First-principles data

| crystal | symmetry | case | theory | remark | average outward movement of the atoms coordinating the defect site [Å] | largest atomic shift in the host crystal [Å] |
|---|---|---|---|---|---|---|
| BaCaCuBiO5 | P4mm | neutral Ca-on-Ba antisite, 36-atom cell | DFT (r2SCAN) | - | -0.083 | 0.147 |
| AuLa$_{2}$Ge | P2$_{1}$/m | neutral gold-on-germanium antisite (Au$_{Ge}$), periodic cell with 32 atoms | DFT (r2SCAN) | - | 0.018 | 0.089 |
| Al$_{3}$Zn$_{4}$CuLa$_{2}$ | P$\bar{4}$m2 | neutral copper-on-aluminum antisite (Cu$_{Al}$) (5-fold site), periodic cell with 30 atoms | DFT (r2SCAN) | - | -0.053 | 0.245 |
| Ga$_{7}$P$_{2}$As$_{5}$ | I$\bar{4}$m2 | neutral gallium-on-phosphorus antisite (Ga$_{P}$), periodic cell with 28 atoms | DFT (r2SCAN) | - | 0.070 | 0.072 |
| AlCu$_{4}$Sr$_{2}$Ge$_{3}$ | P$\bar{4}$m2 | neutral germanium-site vacancy (V$_{Ge}$) (4-fold site), periodic cell with 30 atoms | DFT (r2SCAN) | - | 0.072 | 0.115 |
| ZrCs$_{2}$Br$_{5}$I | I4mm | neutral iodine-site vacancy (V$_{I}$), periodic cell with 36 atoms | DFT (r2SCAN) | - | 0.331 | 0.331 |
| VTi$_{3}$GeSi$_{7}$ | P2 | neutral silicon-site vacancy (v$_{Si}$) (site 6 of 7), periodic cell with 36 atoms | DFT (r2SCAN) | - | -0.045 | 0.313 |
| Hf3Zr3TiN8 | R-3m | neutral Ti-on-Hf antisite, 30-atom cell | DFT (r2SCAN) | - | -0.023 | 0.042 |
| BiSnTi$_{4}$N$_{2}$ | P$\bar{6}$m2 | neutral titanium-site vacancy (V$_{Ti}$) (site 1 of 2), periodic cell with 32 atoms | DFT (r2SCAN) | - | 0.094 | 0.123 |
| Ga$_{3}$As$_{2}$Sb | P$\bar{4}$m2 | neutral gallium-on-arsenic antisite (Ga$_{As}$) (site 1 of 3), periodic cell with 24 atoms | DFT (r2SCAN) | - | -0.009 | 0.027 |
| AlZn$_{3}$Cu$_{4}$Ca$_{2}$ | P$\bar{4}$m2 | neutral zinc-site vacancy (V$_{Zn}$) (5-fold site), periodic cell with 30 atoms | DFT (r2SCAN) | - | -0.143 | 0.255 |
| Ir$_{2}$FeNb | P4/mmm | neutral iron-on-niobium antisite (Fe$_{Nb}$), periodic cell with 32 atoms | DFT (r2SCAN) | - | -0.023 | 0.040 |
| Al$_{7}$Ni$_{4}$Co$_{3}$ | Pm | neutral cobalt-on-nickel antisite (Co$_{Ni}$) (site 1 of 4), periodic cell with 28 atoms | DFT (r2SCAN) | doubtful: the cells may be in different spin or electronic states, so their differences needn't come from the stated change | -0.008 | 0.056 |
| Al$_{2}$WTi$_{4}$C$_{3}$ | R3m | neutral titanium-site vacancy (V$_{Ti}$) (site 1 of 4), periodic cell with 40 atoms | DFT (r2SCAN) | - | 0.048 | 0.089 |
| La$_{5}$Ge$_{2}$Te | Fmmm | neutral germanium-site vacancy (V$_{Ge}$) (site 1 of 2), periodic cell with 32 atoms | DFT (r2SCAN) | - | 0.017 | 0.107 |
| WNb$_{2}$Se$_{2}$Te$_{4}$ | P3m1 | neutral tungsten-on-tellurium antisite (W$_{Te}$) (site 3 of 4), periodic cell with 36 atoms | r2SCAN+rVV10 | - | -0.194 | 0.203 |
| Al$_{3}$GaPd$_{4}$ | R3 | neutral palladium-on-gallium antisite (Pd$_{Ga}$), periodic cell with 32 atoms | DFT (r2SCAN) | - | 0.105 | 0.170 |
| Sr2LaCu9 | C2/m | neutral Cu vacancy (site 3 of 3), 36-atom cell | DFT (r2SCAN) | - | 0.096 | 0.280 |
| Ca3Ag2Zn2P4 | P-3m1 | neutral Zn vacancy, 33-atom cell | DFT (r2SCAN) | - | 0.133 | 0.268 |
| Sn5Ge2Si5 | P1 | neutral Si vacancy (next to 2 Ge, 1 Si and 1 Sn), 24-atom cell | DFT (r2SCAN) | - | -0.453 | 1.909 |
| Al$_{4}$AgCoRu$_{2}$ | R$\bar{3}$m | neutral aluminum-site vacancy (V$_{Al}$) (14-fold site), periodic cell with 32 atoms | DFT (r2SCAN) | - | -0.014 | 0.075 |
| Si2CGe | Pmc21 | neutral Ge vacancy (site 2 of 2), 32-atom cell | DFT (r2SCAN) | - | -0.177 | 0.475 |
| MgCdZn6O8 | Pm | neutral O vacancy (site 1 of 8), 32-atom cell | DFT (r2SCAN) | - | -0.169 | 0.458 |
| Mg2SnZnO4 | Pm | neutral Sn-on-Mg antisite (site 1 of 2), 32-atom cell | hybrid DFT (HSE06) | - | 0.233 | 0.359 |